{"compound": "NbAl₃O₇", "space_group": "Pnma, No. 62", "method": "DFT (r2SCAN)", "remark": "doubtful", "mean electron effective mass [electron masses]": 2.81}
{"compound": "Cu4MgSn", "space_group": "C2/m", "system": "on the lattice of Cu4ZnSn", "method": "DFT (PBEsol)", "density of states within about 0.2 eV of the Fermi level [states/eV per atom]": 0.248}